{"compound": "Al(CH3)2Cl* → Al(CH3)2* + Cl* on Al/Rh-terminated RhAl(110) with 3.0 preadsorbed CH2CHCH2 per nm²", "system": "slab area 1.01 × 10⁻¹⁴ cm² per cell", "method": "optB88-vdW//rev-vdW-DF2", "remark": "the same calculation in rev-vdW-DF2 missed its lab check on clean surfaces' barriers", "transition-state energy relative to the adsorbed reactant [eV]": 0.67, "transition-state energy relative to the gas-phase reactant [eV]": -0.86, "ΔΔE_TS (covered − clean, each vs. gas phase) [eV]": 0.59}
{"compound": "the reaction Rh(MeCp)(chd)* → Rh(MeCp)* + chd* on Rh(211) precovered with 11.2 H per nm²", "system": "1.78 nm² cell, chd: 1,3-cyclohexadiene", "method": "r2SCAN+rVV10//rev-vdW-DF2", "remark": "the same calculation in rev-vdW-DF2 missed its lab check on clean surfaces' barriers; an adsorbate's ring lies on the surface, and has nearly left its metal; DFT didn't follow the whole path; an earlier saddle may be higher; the slab's lower magnetic state isn't used", "transition-state energy relative to the adsorbed reactant [eV]": 0.90}
{"compound": "SiH2Cl2* → SiH2Cl* + Cl* step on Ni/Si-terminated NiSi(111) carrying 0.6 preadsorbed 1,4-diisopropyl-1,4-diazabutadiene (iPr-dad) ligands per nm²", "system": "1.54 nm² cell, iPr-dad: 1,4-diisopropyl-1,4-diazabutadiene", "method": "RPBE//rev-vdW-DF2", "remark": "the path may rise further; only an estimate, as no saddle converged; the reactant is unbound in this method, so this means little", "transition-state energy relative to the adsorbed reactant [eV]": 0.40}
{"compound": "the reaction Ru(CH2CHCHCH2)(PhEt)* → Ru(PhEt)* + CH2CHCHCH2* on Ru(10-15) precovered with 5.9 NH per nm²", "system": "1.69 nm² cell, PhEt: ethylbenzene", "method": "RPBE//rev-vdW-DF2", "remark": "the layer rearranges into a higher form than its reference, and a lower one may exist; the search may have missed a lower arrangement of the layer; the reactant is unbound in this method, so this means little", "transition-state energy relative to the adsorbed reactant [eV]": 0.41}
{"compound": "the reaction Hacac* → acac* + H* on Al/Ru-terminated RuAl(110)", "system": "Hacac: acetylacetone (enol), acac: acetylacetonate", "method": "optB88-vdW//rev-vdW-DF2", "remark": "the same calculation in rev-vdW-DF2 missed its lab check", "transition-state energy relative to the adsorbed reactant [eV]": 0.40, "transition-state energy relative to the gas-phase reactant [eV]": -1.36}
{"compound": "bond scission of adsorbed Ni(CO)3 that gives Ni(CO)2* and CO* on the Al-terminated (100) surface of NiAl", "method": "rev-vdW-DF2", "remark": "this method missed its lab check", "transition-state energy relative to the adsorbed reactant [eV]": 0.01}
{"compound": "reaction Co(iPr-dad)2* → Co(CH3CH(CH3)NCHCNCH(CH3)CH3)(iPr-dad)* + H* on Si-terminated CoSi2(111) precovered with 5.4 Cl per nm²", "system": "1.49 nm² cell, iPr-dad: 1,4-diisopropyl-1,4-diazabutadiene", "method": "r2SCAN+rVV10//rev-vdW-DF2", "remark": "the same calculation in rev-vdW-DF2 missed its lab check on clean surfaces' barriers; the barrier may be too high, as the path starts above the reactants' lowest state", "transition-state energy relative to the adsorbed reactant [eV]": 0.77, "ΔΔE_TS (covered − clean, each vs. gas phase) [eV]": -0.11}
{"compound": "CH3CH(CH3)NCCH3_ads → CH3C(CH3)NCCH3_ads + H_ads on aluminum-terminated Ni2Al3(10-11)", "method": "rev-vdW-DF2", "remark": "this method missed its lab check", "transition-state energy relative to the adsorbed reactant [eV]": 1.18}
{"compound": "N2H4(ads) → 2 NH2(ads) on Mo(321) with 6.3 preadsorbed Br atoms per nm²", "system": "slab area 1.11 × 10⁻¹⁴ cm² per cell", "method": "RPBE//rev-vdW-DF2", "transition-state energy relative to the adsorbed reactant [eV]": 0.57, "reverse barrier height, E_b,rev, from products at infinite separation on the surface [eV]": 3.33, "ΔΔE_TS (covered − clean, each vs. gas phase) [eV]": 1.11}
{"compound": "the reaction Hf(CH3O)(MeCp)2(CH3)(NH3)* → Hf(CH3O)(MeCp)2(CH3)(NH2)* + H* on Hf/N-terminated HfN(100)", "method": "optB88-vdW//rev-vdW-DF2", "remark": "the same calculation in rev-vdW-DF2 missed its lab check; the barrier may be too low, as DFT didn't follow the whole path; the barrier may be far too high, as the path may not begin at the reactant's lowest pose", "transition-state energy relative to the adsorbed reactant [eV]": 2.03}
{"compound": "CHCCHC(a) → CCHC(a) + CH(a) on oxygen-precovered iridium (111) at 5.8 O nm⁻²", "system": "slab area 1.03 × 10⁻¹⁴ cm² per cell", "method": "optB88-vdW//rev-vdW-DF2", "remark": "the same calculation in rev-vdW-DF2 missed its lab check on clean surfaces' barriers; the barrier may be too high, as the path starts above the reactants' lowest state; the layer rearranges into a higher form than its reference, and a lower one may exist", "transition-state energy relative to the adsorbed reactant [eV]": 1.68, "reverse barrier height, E_b,rev, from products at infinite separation on the surface [eV]": 1.59}
{"compound": "SiH2I2* dissociation into SiHI2* and H* on the Si-terminated (112) surface of tetragonal WSi2 with 14.5 preadsorbed F atoms per nm²", "system": "slab area 1.24 × 10⁻¹⁴ cm² per cell", "method": "RPBE//rev-vdW-DF2", "remark": "the surface itself rearranges; the layer rearranges into a lower form than its reference; the layer has a lower arrangement that the search missed; counts from the reactant's rearranged layer; may include a further rebuilding of the surface; only an estimate, as no saddle converged; the reactant is unbound in this method, so this means little", "transition-state energy relative to the adsorbed reactant [eV]": 2.25}
{"compound": "CH3N(CH3)NH* → CH3N(CH2)NH* + H* on Pt(111)", "method": "RPBE//rev-vdW-DF2", "remark": "the barrier may be too low, as DFT didn't follow the whole path", "transition-state energy relative to the adsorbed reactant [eV]": 0.58}
{"compound": "reaction Al(hfac)I* → Al(hfac)* + I* on Al/Cu-terminated η2-CuAl(001) (axes b < c < a)", "system": "hfac: hexafluoroacetylacetonate", "method": "rev-vdW-DF2", "remark": "this method missed its lab check", "transition-state energy relative to the adsorbed reactant [eV]": 0.42}
{"compound": "dissociation of adsorbed BH2OC(CH3)(CHC(CH3)(O)) into acac* and BH2* on Ni(111)", "system": "acac: acetylacetonate", "method": "rev-vdW-DF2", "remark": "this method missed its lab check; a lower, chelated state may have been missed", "transition-state energy relative to the adsorbed reactant [eV]": 0.83}
{"compound": "dissociation of adsorbed Hf(CH3O) into adsorbed Hf and adsorbed CH3O on Si-terminated HfSi(210) (axes b < c < a)", "method": "optB88-vdW//rev-vdW-DF2", "remark": "the same calculation in rev-vdW-DF2 missed its lab check; the saddle has no imaginary mode on a rigid slab", "transition-state energy relative to the adsorbed reactant [eV]": 1.46}
{"compound": "reaction Al(N(CH3)2)Cl* → AlCl* + N(CH3)2* on Al/Cu-terminated θ-CuAl2(101)", "method": "optB88-vdW//rev-vdW-DF2", "remark": "the same calculation in rev-vdW-DF2 missed its lab check", "transition-state energy relative to the adsorbed reactant [eV]": 0.73}
{"compound": "CH3CH* → CH2CH* + H* on the Al-terminated D0₂₃ ZrAl3(110) surface", "method": "optB88-vdW//rev-vdW-DF2", "remark": "the same calculation in rev-vdW-DF2 missed its lab check", "transition-state energy relative to the adsorbed reactant [eV]": 1.30}
{"compound": "the reaction SiHCl3* → SiHCl2* + Cl* on Si-terminated tetragonal MoSi2(112) precovered with 2.4 (CH3)3CN per nm²", "system": "1.65 nm² cell", "method": "RPBE//rev-vdW-DF2", "remark": "the barrier may be too low, as DFT didn't follow the whole path; the reactant is unbound in this method, so this means little", "transition-state energy relative to the adsorbed reactant [eV]": 2.48}
{"compound": "decomposition of SiHCl3* to SiHCl2* + Cl* on Co/Si-terminated CoSi(100) preloaded with 1.9 (Cp)/nm²", "system": "slab area 1.56 × 10⁻¹⁴ cm² per cell", "method": "r2SCAN+rVV10//rev-vdW-DF2", "remark": "the same calculation in rev-vdW-DF2 missed its lab check on clean surfaces' barriers; DFT didn't follow the whole path; the slab's lower magnetic state isn't used", "transition-state energy relative to the adsorbed reactant [eV]": 0.30, "reverse barrier height, E_b,rev, from products at infinite separation on the surface [eV]": 1.80}
{"compound": "reaction Sc(acac)3* → Sc(acac)2* + acac* on Al/Sc-terminated Al3Sc(111) precovered with 1.5 acac per nm²", "system": "2.03 nm² cell, acac: acetylacetonate", "method": "r2SCAN+rVV10//rev-vdW-DF2", "remark": "the same calculation in rev-vdW-DF2 missed its lab check on clean surfaces' barriers; the saddle has no imaginary mode on a rigid slab; DFT didn't follow the whole path", "transition-state energy relative to the adsorbed reactant [eV]": 1.32, "transition-state energy relative to the gas-phase reactant [eV]": -1.18, "ΔΔE_TS (covered − clean, each vs. gas phase) [eV]": 1.21}
{"compound": "H-elimination step cyclo[CCHCHCHCH]* → cyclo[CCCHCHCH]* + H* on a Ti5Si3(0001) slab with Si/Ti termination", "method": "rev-vdW-DF2", "remark": "this method missed its lab check; the program warned about an electronic state", "transition-state energy relative to the adsorbed reactant [eV]": 0.30}
{"compound": "SiH2I2* → SiHI2* + H* step on Ni-terminated δ-Ni2Si(100), indexed with b < a < c, at an Cl precoverage of 5.7 nm⁻²", "system": "slab area 1.05 × 10⁻¹⁴ cm² per cell", "method": "r2SCAN+rVV10//rev-vdW-DF2", "remark": "the same calculation in rev-vdW-DF2 missed its lab check on clean surfaces' barriers; an adsorbed state may be short-lived; it may split as it lands", "transition-state energy relative to the adsorbed reactant [eV]": 0.01}
{"compound": "the reaction TaCp(CO)4* → TaCp(CO)3* + CO* on N-terminated ε-TaN(10-11)", "method": "r2SCAN+rVV10//rev-vdW-DF2", "remark": "the same calculation in rev-vdW-DF2 missed its lab check", "transition-state energy relative to the adsorbed reactant [eV]": 0.60, "transition-state energy relative to the gas-phase reactant [eV]": -3.79}
{"compound": "elementary reaction SiH3Cl* → SiH3* + Cl* on the Si-terminated (111) surface of C54-phase TiSi2 at a preadsorbed I coverage of 5.9 nm⁻²", "system": "slab area 1.36 × 10⁻¹⁴ cm² per cell", "method": "RPBE//rev-vdW-DF2", "remark": "the layer has a lower arrangement that the search missed; the surface itself rearranges; the path may rise further; only an estimate, as no saddle converged; the reactant is unbound in this method, so this means little", "transition-state energy relative to the adsorbed reactant [eV]": 1.12}